Relaxed structures from a DFT study of Ge on P's site at the In core of the 90° Shockley partial in InP (F-43m)

They can include metastable forms and reference structures, such as a clean host or a free molecule. Learned potentials proposed many of the starting structures, and made any amorphous part.

The defect in the dipole's cell (GeIn288P287, charge -1), relaxed in r2SCAN:
576
Lattice="20.4103 -20.5032 0.021 22.9027 20.5032 -0.0398 0 0 16.707" pbc="T T T"
P 21.211 -17.522 0.026
In 23.611 -16.657 0.037
P 16.28 -14.103 0.019
P 23.504 -14.096 0.016
In 18.7 -13.243 0.017
P 11.42 -10.668 0.033
In 30.705 -6.43 0.012
In 9.032 -6.241 0.039
P 30.785 -3.862 -0.001
P 37.699 -3.935 0
In 3.985 -2.967 0.033
In 1.104 0.427 0.024
P 36.872 2.931 0.001
P 7.863 3.085 0.019
In 39.29 3.843 -0.015
P 24.6 6.433 -0.014
P 31.88 6.365 0.043
In 27.022 7.291 -0.002
In 34.305 7.254 0.002
P 19.833 9.807 -0.006
P 27.077 9.856 -0.003
In 15.044 10.62 0.02
In 22.229 10.683 -0.012
In 29.5 10.739 0.015
P 22.19 13.243 -0.013
P 29.511 13.312 0.002
In 17.398 14.02 -0.007
In 24.597 14.107 -0.012
P 24.471 16.663 -0.021
In 19.646 17.489 -0.023
P 9.052 -3.659 0.068
P 3.52 -0.436 0.102
In 31.861 3.787 0.113
P 15.012 13.17 0.079
In 33.188 -3.09 0.284
In 8.371 0.574 0.443
P 33.932 -0.62 0.902
In 10.961 0.6 1.7
P 36.003 -0.632 1.752
P 12.813 -3.827 2.021
In 15.276 -2.966 2.044
P 30.053 -0.493 1.997
P 15.727 -0.439 1.987
P 22.944 -0.426 2.036
In 18.142 0.407 2.036
In 25.382 0.453 1.975
P 18.457 2.96 2.045
P 25.699 3 2.048
P 11.345 3.116 2.045
In 13.746 3.853 2.014
In 9.045 7.303 2.033
P 17.616 -17.517 2.104
In 20.027 -16.653 2.114
P 19.909 -14.099 2.104
P 27.055 -14.013 2.095
In 15.032 -13.279 2.108
In 22.316 -13.242 2.103
P 15.042 -10.705 2.102
P 22.285 -10.684 2.087
P 29.441 -10.657 2.072
In 31.857 -9.9 2.076
In 10.215 -9.755 2.123
In 17.466 -9.833 2.095
In 24.681 -9.813 2.087
P 31.848 -7.36 2.082
P 17.526 -7.268 2.086
P 24.722 -7.257 2.073
P 10.244 -7.172 2.123
In 12.706 -6.368 2.069
In 19.948 -6.407 2.077
In 27.121 -6.412 2.073
P 27.232 -3.854 2.06
P 5.248 -3.808 2.124
P 20.106 -3.847 2.068
In 36.52 -3.145 2.103
In 22.525 -2.967 2.058
In 29.628 -3.035 2.084
In 40.847 0.439 2.058
P 4.359 2.984 2.113
In 35.542 3.718 2.088
In 20.857 3.839 2.052
In 28.154 3.833 2.065
In 6.708 3.949 2.084
P 35.505 6.314 2.077
P 13.822 6.412 2.053
P 20.985 6.398 2.069
P 28.238 6.4 2.079
In 16.217 7.23 2.067
In 30.672 7.25 2.134
In 23.387 7.276 2.073
P 16.24 9.783 2.1
P 23.435 9.836 2.078
P 30.706 9.83 2.103
In 18.629 10.645 2.083
In 25.848 10.702 2.082
P 18.589 13.201 2.09
P 25.824 13.261 2.079
In 20.975 14.078 2.077
In 28.243 14.141 2.083
P 20.844 16.635 2.065
In 23.233 17.51 2.065
P 22.839 20.055 2.075
In 34.23 -6.546 2.214
In 7.675 -2.874 2.158
In 4.666 0.426 2.217
P 33.029 2.887 2.251
P 34.172 -4.008 2.403
P 7.058 -0.391 2.413
In 32.354 0.418 2.645
P 12.123 -0.386 3.84
In 28.831 0.433 4.03
In 37.086 0.42 4.003
P 23.693 -3.843 4.144
In 26.094 -2.978 4.145
In 11.62 -2.884 4.095
P 26.446 -0.432 4.111
P 39.563 -0.446 4.077
In 14.549 0.407 4.075
In 21.738 0.434 4.128
P 14.886 2.962 4.104
P 22.059 2.984 4.134
In 17.28 3.814 4.134
In 39.285 3.827 4.146
In 24.48 3.856 4.135
In 10.213 3.991 4.138
P 10.227 6.526 4.135
In 12.645 7.267 4.138
In 19.643 17.518 4.142
P 21.205 -17.522 4.209
In 23.605 -16.657 4.219
P 16.275 -14.118 4.191
P 23.494 -14.102 4.199
In 18.696 -13.256 4.19
In 25.882 -13.227 4.202
P 11.421 -10.682 4.203
P 18.681 -10.696 4.177
P 25.846 -10.677 4.18
In 28.244 -9.858 4.165
In 13.847 -9.801 4.192
In 21.092 -9.834 4.175
P 21.147 -7.275 4.159
P 28.25 -7.316 4.163
P 13.89 -7.231 4.184
In 30.666 -6.591 4.176
In 16.326 -6.376 4.172
In 23.548 -6.399 4.159
In 9.034 -6.231 4.212
P 30.65 -4.066 4.155
P 37.707 -3.912 4.205
P 16.453 -3.813 4.17
P 9.053 -3.63 4.231
In 3.952 -2.986 4.203
In 18.907 -2.975 4.153
P 19.296 -0.433 4.152
In 1.084 0.43 4.21
P 29.35 2.953 4.176
P 36.843 2.963 4.159
P 7.836 3.121 4.178
P 17.389 6.376 4.159
P 24.603 6.419 4.153
P 31.874 6.354 4.246
In 19.784 7.238 4.157
In 34.307 7.237 4.172
In 27.024 7.283 4.163
P 12.64 9.814 4.157
P 19.824 9.796 4.168
P 27.078 9.851 4.167
In 15.048 10.6 4.196
In 22.219 10.671 4.167
In 29.501 10.739 4.183
P 22.178 13.229 4.165
P 29.511 13.316 4.171
In 17.397 14.034 4.184
In 24.582 14.091 4.164
P 24.446 16.644 4.156
P 3.465 -0.458 4.273
In 31.844 3.775 4.333
P 15.03 13.142 4.255
In 32.937 -3.127 4.482
In 8.259 0.588 4.468
P 32.263 -0.636 5.118
In 10.754 0.585 5.728
P 30.184 -0.627 5.937
P 17.545 -7.267 6.243
In 19.963 -6.408 6.246
P 20.12 -3.852 6.226
P 27.198 -3.885 6.244
In 29.592 -3.121 6.227
In 22.534 -2.971 6.232
P 36.13 -0.506 6.152
P 22.931 -0.429 6.21
In 18.062 0.421 6.237
In 40.802 0.42 6.181
In 25.34 0.466 6.217
P 11.388 3.043 6.18
P 18.464 2.966 6.222
P 25.675 3.009 6.234
In 20.868 3.834 6.223
In 13.782 3.851 6.209
In 28.117 3.86 6.236
P 13.818 6.41 6.221
P 20.989 6.396 6.242
In 9.044 7.303 6.236
In 23.392 7.265 6.241
P 20.839 16.647 6.235
In 23.231 17.517 6.244
P 17.59 -17.531 6.28
In 20.006 -16.668 6.295
P 19.896 -14.112 6.283
P 27.066 -14.057 6.297
In 22.303 -13.253 6.286
In 15.075 -13.243 6.283
P 15.064 -10.682 6.272
P 22.277 -10.694 6.268
P 29.44 -10.656 6.261
In 31.854 -9.886 6.273
In 10.22 -9.763 6.291
In 17.486 -9.825 6.263
In 24.672 -9.82 6.266
P 24.711 -7.267 6.252
P 31.849 -7.341 6.288
P 10.235 -7.179 6.295
In 27.111 -6.438 6.253
In 12.678 -6.301 6.264
P 5.203 -3.843 6.288
P 12.739 -3.716 6.268
In 36.514 -3.055 6.279
In 7.613 -2.912 6.306
In 15.243 -2.915 6.264
P 15.59 -0.369 6.288
P 4.36 2.984 6.293
In 35.633 3.84 6.288
In 6.734 3.891 6.297
P 28.226 6.419 6.259
P 35.553 6.399 6.263
In 16.216 7.232 6.252
In 30.659 7.271 6.31
P 16.238 9.785 6.284
P 23.432 9.825 6.252
P 30.701 9.843 6.278
In 18.631 10.639 6.257
In 25.843 10.684 6.255
P 18.596 13.192 6.263
P 25.806 13.242 6.252
In 20.976 14.088 6.251
In 28.222 14.109 6.254
P 22.823 20.062 6.255
In 34.241 -6.536 6.359
P 6.952 -0.436 6.446
In 4.591 0.424 6.367
P 33.212 2.936 6.434
P 34.196 -3.991 6.481
In 33.846 0.46 6.825
P 10.528 -0.459 8.074
P 26.646 -0.421 8.226
In 29.131 0.443 8.174
In 37.359 0.397 8.193
In 28.267 -9.801 8.344
P 21.151 -7.269 8.336
P 13.903 -7.238 8.323
P 28.301 -7.248 8.346
In 16.343 -6.401 8.328
In 23.552 -6.389 8.338
P 16.494 -3.848 8.3
P 23.708 -3.83 8.321
In 18.934 -2.986 8.313
In 11.281 -2.915 8.275
In 26.109 -2.948 8.324
P 39.744 -0.461 8.322
P 19.347 -0.45 8.266
In 21.751 0.442 8.284
P 22.06 2.991 8.317
P 29.385 2.985 8.303
P 14.99 3.107 8.306
In 39.29 3.834 8.343
In 10.278 3.905 8.287
In 17.364 3.896 8.317
In 24.476 3.869 8.323
P 17.436 6.441 8.339
P 24.593 6.424 8.337
P 10.239 6.454 8.304
In 12.646 7.245 8.313
In 19.825 7.28 8.334
P 12.646 9.789 8.328
P 19.843 9.832 8.348
In 22.238 10.694 8.341
P 22.19 13.252 8.342
In 17.397 14.019 8.348
In 24.597 14.108 8.343
P 24.465 16.663 8.335
In 19.649 17.488 8.335
P 21.209 -17.527 8.384
In 23.607 -16.66 8.399
P 16.282 -14.115 8.373
P 23.501 -14.099 8.376
In 18.7 -13.252 8.373
In 25.884 -13.2 8.37
P 11.418 -10.667 8.387
P 18.683 -10.693 8.354
P 25.868 -10.647 8.354
In 13.848 -9.806 8.355
In 21.093 -9.829 8.354
In 8.958 -6.361 8.391
In 30.706 -6.433 8.365
P 30.785 -3.865 8.353
P 37.701 -3.936 8.357
P 8.856 -3.809 8.405
In 3.976 -2.971 8.391
In 1.106 0.422 8.407
In 14.521 0.589 8.45
P 36.87 2.929 8.358
P 7.919 2.987 8.362
P 31.88 6.365 8.396
In 27.014 7.272 8.351
In 34.306 7.254 8.355
P 27.054 9.831 8.351
In 15.041 10.618 8.374
In 29.475 10.692 8.37
P 15.011 13.169 8.434
P 29.445 13.252 8.354
P 3.53 -0.438 8.506
In 8.161 0.41 8.505
In 31.861 3.787 8.465
In 33.188 -3.092 8.638
P 33.927 -0.621 9.258
In 12.062 0.603 9.771
P 35.996 -0.635 10.109
P 12.774 -3.728 10.28
P 30.045 -0.49 10.348
P 22.971 -0.424 10.35
In 25.402 0.456 10.31
P 27.074 -14.063 10.44
P 15.047 -10.716 10.436
P 22.285 -10.685 10.443
P 29.44 -10.662 10.423
In 31.856 -9.901 10.431
In 17.471 -9.842 10.438
In 24.678 -9.807 10.438
P 31.847 -7.361 10.436
P 17.538 -7.28 10.417
P 24.721 -7.252 10.427
In 19.956 -6.412 10.42
In 27.119 -6.405 10.428
In 12.69 -6.304 10.383
P 20.122 -3.853 10.401
P 27.229 -3.847 10.415
In 22.536 -2.962 10.402
In 29.627 -3.033 10.436
In 15.297 -2.935 10.37
P 15.914 -0.445 10.351
In 18.283 0.418 10.397
In 40.868 0.439 10.43
P 11.417 3.042 10.365
P 18.498 2.979 10.405
P 25.705 3.004 10.399
In 35.538 3.719 10.442
In 28.158 3.835 10.418
In 6.754 3.886 10.432
In 13.781 3.931 10.383
In 20.888 3.853 10.413
P 35.502 6.314 10.432
P 21.003 6.411 10.423
P 28.241 6.402 10.434
P 13.835 6.47 10.419
In 9.049 7.299 10.38
In 16.239 7.256 10.43
In 23.401 7.285 10.429
P 23.441 9.845 10.433
In 18.638 10.659 10.44
In 25.852 10.708 10.439
P 18.596 13.213 10.446
P 25.825 13.269 10.436
In 20.983 14.087 10.436
In 28.244 14.142 10.449
P 20.855 16.643 10.425
In 23.247 17.514 10.429
P 17.624 -17.519 10.463
In 20.035 -16.658 10.476
P 19.91 -14.103 10.461
In 15.031 -13.287 10.455
In 22.315 -13.243 10.463
In 10.221 -9.753 10.483
P 10.242 -7.169 10.476
P 5.243 -3.802 10.489
In 36.519 -3.147 10.458
In 7.672 -2.898 10.547
P 4.387 2.974 10.458
In 30.675 7.25 10.49
P 16.248 9.804 10.458
P 30.709 9.831 10.459
P 22.868 20.06 10.468
In 34.229 -6.547 10.569
In 4.808 0.429 10.564
P 33.026 2.887 10.605
P 34.17 -4.008 10.759
P 7.266 -0.362 10.751
In 32.346 0.419 11
P 12.334 -0.395 12.13
In 11.694 -2.865 12.45
P 39.561 -0.446 12.432
In 14.741 0.374 12.444
In 28.826 0.435 12.384
In 37.085 0.422 12.355
P 16.274 -14.117 12.542
P 23.503 -14.108 12.549
In 18.695 -13.253 12.543
In 25.89 -13.23 12.531
P 18.678 -10.694 12.529
P 25.847 -10.678 12.523
In 28.244 -9.855 12.514
In 13.849 -9.808 12.514
In 21.089 -9.83 12.528
P 21.143 -7.27 12.513
P 28.248 -7.313 12.516
P 13.898 -7.242 12.468
In 30.664 -6.59 12.53
In 16.335 -6.398 12.498
In 23.543 -6.392 12.512
P 30.645 -4.065 12.509
P 16.483 -3.844 12.467
P 23.689 -3.835 12.498
In 18.93 -2.982 12.484
In 26.092 -2.971 12.5
P 19.445 -0.458 12.478
P 26.439 -0.424 12.465
In 21.844 0.441 12.472
P 14.91 2.959 12.456
P 22.087 2.997 12.496
P 29.349 2.955 12.532
P 36.844 2.965 12.511
P 7.871 3.086 12.543
In 17.294 3.819 12.488
In 39.287 3.829 12.499
In 24.5 3.869 12.493
In 10.243 3.959 12.454
P 17.407 6.383 12.514
P 24.616 6.431 12.511
P 10.241 6.503 12.462
In 19.799 7.248 12.51
In 34.305 7.239 12.527
In 12.646 7.282 12.508
In 27.035 7.296 12.519
P 12.641 9.825 12.517
P 19.835 9.806 12.523
P 27.088 9.865 12.523
In 22.231 10.684 12.523
In 29.511 10.756 12.538
P 22.195 13.243 12.523
P 29.53 13.336 12.53
In 17.399 14.038 12.54
In 24.6 14.109 12.526
P 24.475 16.665 12.52
In 19.646 17.521 12.498
P 21.231 -17.525 12.562
In 23.632 -16.667 12.573
P 11.421 -10.68 12.562
In 9.056 -6.207 12.573
P 37.71 -3.909 12.56
P 9.102 -3.602 12.599
In 3.986 -2.968 12.583
In 1.195 0.431 12.571
P 31.874 6.356 12.603
In 15.051 10.606 12.555
P 15.032 13.147 12.611
P 3.621 -0.423 12.652
In 31.843 3.777 12.688
In 32.932 -3.125 12.837
In 8.447 0.583 12.9
P 32.255 -0.634 13.475
In 10.993 0.577 14.073
P 30.175 -0.627 14.293
P 15.86 -0.466 14.547
P 36.122 -0.506 14.5
In 18.247 0.412 14.547
In 40.82 0.427 14.517
P 11.374 3.103 14.528
In 13.77 3.851 14.547
P 17.598 -17.525 14.631
In 20.018 -16.665 14.642
P 19.899 -14.108 14.635
P 27.07 -14.026 14.631
In 22.308 -13.25 14.633
In 15.074 -13.236 14.632
P 15.059 -10.675 14.613
P 22.275 -10.69 14.619
P 29.445 -10.655 14.604
In 31.855 -9.877 14.632
In 17.482 -9.822 14.616
In 24.671 -9.818 14.61
P 17.536 -7.264 14.595
P 24.706 -7.264 14.603
P 31.848 -7.335 14.642
In 12.717 -6.367 14.574
In 19.955 -6.404 14.6
In 27.108 -6.438 14.607
P 27.192 -3.884 14.599
P 12.833 -3.825 14.552
P 20.115 -3.848 14.582
In 29.586 -3.121 14.582
In 36.512 -3.053 14.631
In 15.299 -2.977 14.573
In 22.531 -2.966 14.59
P 22.948 -0.426 14.595
In 25.353 0.47 14.588
P 4.383 2.98 14.648
P 18.481 2.969 14.575
P 25.682 3.015 14.595
In 20.878 3.846 14.581
In 35.633 3.841 14.64
In 6.735 3.93 14.63
In 28.121 3.866 14.593
P 13.831 6.411 14.577
P 20.999 6.406 14.597
P 28.23 6.426 14.615
P 35.553 6.4 14.616
In 16.223 7.235 14.604
In 9.056 7.302 14.564
In 23.402 7.28 14.598
P 16.244 9.787 14.64
P 23.447 9.841 14.608
P 30.705 9.853 14.633
In 18.636 10.641 14.611
In 25.86 10.709 14.612
P 18.601 13.194 14.617
P 25.84 13.271 14.611
In 20.981 14.091 14.606
In 28.261 14.155 14.619
P 20.846 16.65 14.589
In 23.238 17.522 14.6
P 22.847 20.068 14.575
In 10.22 -9.75 14.651
P 10.252 -7.166 14.652
In 34.241 -6.533 14.713
P 5.281 -3.79 14.658
In 7.711 -2.839 14.711
In 30.661 7.28 14.666
P 34.195 -3.988 14.834
In 4.785 0.432 14.776
P 33.212 2.938 14.787
P 7.205 -0.337 14.977
In 33.841 0.463 15.178
Ge 12.08 -0.342 16.282
In 29.128 0.442 16.537
In 37.359 0.399 16.534
In 11.604 -2.86 16.641
P 26.642 -0.423 16.599
In 14.552 0.405 16.56
P 14.904 2.967 16.64
In 10.233 3.955 16.639
In 25.883 -13.186 16.71
P 18.676 -10.683 16.711
P 25.867 -10.636 16.7
In 13.854 -9.816 16.711
In 21.089 -9.824 16.707
In 28.272 -9.807 16.692
P 13.906 -7.257 16.682
P 21.141 -7.263 16.694
P 28.303 -7.252 16.696
In 16.339 -6.405 16.691
In 23.547 -6.391 16.694
P 16.494 -3.853 16.673
P 23.699 -3.83 16.681
In 18.93 -2.99 16.674
In 26.103 -2.951 16.682
P 19.35 -0.452 16.672
P 39.744 -0.459 16.65
In 21.752 0.441 16.67
P 22.06 2.992 16.675
P 29.386 2.983 16.659
In 17.287 3.82 16.661
In 24.476 3.876 16.681
P 17.405 6.38 16.688
P 10.239 6.497 16.652
In 12.653 7.246 16.666
In 19.796 7.248 16.686
P 12.651 9.792 16.683
